Computed values

We ran hybrid DFT (HSE06) on substitutional beryllium on the gallium site neighboring substitutional zinc on the gallium site in hexagonal gallium(III) nitride (charge -1, spin 1/2, about C1 symmetry, nucleus: Ga with 4 N at 1.93 to 1.96 Å, 1.96 Å from the atom with the most spin) (remark: the isotropic part lacks core polarization) and found that its smallest-magnitude principal value of the ⁶⁹Ga hyperfine tensor is -90.5 MHz, its middle principal value of A(⁶⁹Ga) by magnitude is -97.1 MHz and its gallium-69 hyperfine parameter along the principal axis of strongest coupling is -99.6 MHz.
When substitutional nitrogen on the arsenic site neighboring interstitial hydrogen in ZB gallium(III) arsenide (charge 0, spin 1/2, about C3v symmetry, nucleus: Ga with 1 H at 2.19 Å and 3 As at 2.43 Å, with the most spin) is calculated with hybrid DFT (HSE06) (remark: the isotropic part lacks core polarization), the smallest-magnitude principal value of the ⁶⁹Ga hyperfine tensor is 1126 MHz, the middle principal value of A(⁶⁹Ga) by magnitude is 1126 MHz and the gallium-69 hyperfine parameter along the principal axis of strongest coupling is 1428 MHz.